First-principles data

r²SCAN predicts that NbRu₂Sb₂Ta (Pm) has a mean Bader charge on tantalum atoms of 1.34 e, a mean Bader charge on niobium atoms of 1.25 e, a mean Bader charge on ruthenium atoms of -1.16 e and a mean Bader charge on antimony atoms of -0.13 e.

r²SCAN predicts that γ-B₃BiO₆ has a number of 6s electrons per bismuth atom in filled states of 1.8, a VBM-referenced center of mass of the occupied Bi 6s partial DOS of -8.25 eV, a number of 6p electrons per bismuth atom in filled states of 1.3, a VBM-referenced center of mass of the occupied Bi 6p partial DOS of -3.64 eV, a number of 2p electrons per boron atom in filled states of 1.1 and a VBM-referenced center of mass of the occupied B 2p partial DOS of -6.03 eV.

r2SCAN+rVV10 predicts that Br₂Mg₂S (R3̄m) has a density-of-states mass of conduction electrons of 1.8 m₀, an effective density of states in the conduction band at room temperature of 5.9e+19 cm^-3, a CB1–CB2 separation of 1.27 eV, a mh* of 2.1 m₀, a m*_DOS,h of 4.9 m₀ and a Nv at room temperature of 2.7e+20 cm^-3.

r2SCAN+U gives FeO₄V (Pnc2) an energy separation to the next valence band of the same spin of 0.14 eV.

r2SCAN+rVV10 predicts that cubic Br₆IrK₂ has a d ln μ/d ln V of the magnetic moment μ of 0.07 and a bulk modulus of 21.1 GPa.

r²SCAN gives Ba₈IrPt₂ (C2/m) (remark: metallic, and in good metals electrons carry most of the heat) a bulk/shear modulus ratio of 1.94, a P-wave velocity VP of 2.33 km/s, a shear wave velocity of 1.29 km/s, an average sound velocity of 1.44 km/s, a characteristic Debye temperature Θ of 118 K and a minimum lattice contribution to the thermal conductivity of 0.21 W/(m·K).

r²SCAN predicts that GaLuNi (Pnma) has a CIELAB lightness L* of 79, a color coordinate a* of 1, a CIELAB b* of 8 and a chroma C* of 8.

r²SCAN predicts that B₂CsH₈K (R3̄m) has an energy spacing of the two uppermost valence bands of 0.09 eV.

r2SCAN+rVV10 gives AgTe₂Y (P2₁/c) an electron effective mass along the b axis of 0.58 m₀, an electron effective mass at 12° from the c axis of 0.65 m₀ and an electron mass in a direction 12° away from the perpendicular to the b–c plane of 1.1 m₀.

r²SCAN predicts that AlGeMg (Pnma) (remark: metallic, and in good metals electrons carry most of the heat) has a bulk/shear modulus ratio of 2.35, a P-wave velocity VP of 5.29 km/s, a shear wave velocity of 2.75 km/s, an average sound velocity of 3.08 km/s, a characteristic Debye temperature Θ of 348 K and a minimum lattice contribution to the thermal conductivity of 0.86 W/(m·K).

r²SCAN gives LaPt₃S₄ (Pm3̄n) a modulus of rigidity of 40.6 GPa, a tensile modulus of 110 GPa, a Poisson ratio (ν) of 0.35, a crystal density of 9.27 g/cm³, a bulk modulus of 126 GPa and an elastic anisotropy index Aᵁ of 0.01.

r²SCAN gives FeGeNi (P2₁/m) a principal EFG component Vzz at the Fe site of 3.99 ×10²¹ V/m², an EFG asymmetry parameter η at the Fe site of 0.47, a principal EFG component Vzz at the Ni site of -3.47 ×10²¹ V/m², an EFG asymmetry parameter η at the Ni site of 0.23, a Ni quadrupolar coupling constant CQ (absolute value) of 13.6 MHz and a highest nuclear quadrupole resonance frequency of nickel of 6.86 MHz.

HSE predicts that Cu₃I₃P₄S₃ (Pnma) has a theoretical band gap of 2.50 eV.

r2SCAN shifted to the HSE06 gap gives orthorhombic perovskite O₃PbSr a refractive index n (λ → ∞) of 2.34, an ε_inf of 5.49, a real part of the complex refractive index at 589 nm of 2.75, a Δn(λ → ∞) of 0.005, a double refraction for 589 nm light of 0.127 and a direct absorption onset at α = 1 μm⁻¹ of 1.85 eV.

r²SCAN predicts that Al₂NiSi₂ (Immm) has a mean Bader atomic volume of nickel of 18.4 Å³, a mean Bader atomic volume of aluminum of 7.6 Å³ and a mean Bader atomic volume of silicon of 21.7 Å³.

r²SCAN gives CuYZr₂ (Immm) a bandwidth of hyperbolic dispersion of 0.00 eV and an average interband dielectric loss factor ε″ over the 800–2500 nm band of 34.

r2SCAN+U+rVV10 predicts that BrCl₃Cr₂ (Pm) has a number of 3d electrons per chromium atom in filled states of 4.6, a VBM-referenced center of mass of the occupied Cr 3d partial DOS of -1.91 eV, a number of 4p electrons per bromine atom in filled states of 5.4, a VBM-referenced center of mass of the occupied Br 4p partial DOS of -3.38 eV, a number of 3p electrons per chlorine atom in filled states of 5.5 and a VBM-referenced center of mass of the occupied Cl 3p partial DOS of -4.03 eV.

r²SCAN predicts that SrNi5P3 (Cmcm) has a ratio of absorption cross-section to particle volume for a small sphere suspended in water at wavelengths of 400 to 700 nm of 23 μm²/μm³ and a ratio of absorption cross-section to particle volume for a small sphere suspended in water at wavelengths of 700 to 1350 nm of 5.8 μm²/μm³.

r2SCAN+rVV10 gives YCl2F (Immm) a me* of 0.84 m₀.

r2SCAN shifted to the HSE06 gap predicts that EuHfO₇Si₂ (C2) has a refractive index n (λ → ∞) of 1.81, an ε_inf of 3.28, a real part of the complex refractive index at 589 nm of 1.87, a Δn(λ → ∞) of 0.099, a double refraction for 589 nm light of 0.136 and a direct absorption onset at α = 1 μm⁻¹ of 2.92 eV.

HSE predicts that CoF₆PbZn (P3̄1c) has a theoretical band gap of 4.81 eV.

r²SCAN gives α-B₄LaO₁₂Sc₃ an elastic modulus c11 of 170 GPa, an elastic modulus c12 of 159 GPa, an elastic modulus c13 of 113 GPa, an elastic modulus c22 of 312 GPa, an elastic modulus c23 of 105 GPa and an elastic modulus c33 of 227 GPa.

r2SCAN+rVV10 predicts that C₆H₁₅BrN₂O₄ (P2₁) has a dNN(H–N) of 1.03 Å, a dNN(C–H) of 1.09 Å, a dNN(H–O) of 1.10 Å, a dNN(C–O) of 1.23 Å and a dNN(H–Br) of 2.31 Å.

r²SCAN predicts that Au₇Zn₂ (P3̄m1) has a real part of the relative permittivity at 633 nm of -15 and an imaginary part of the relative permittivity at 633 nm of 4.4.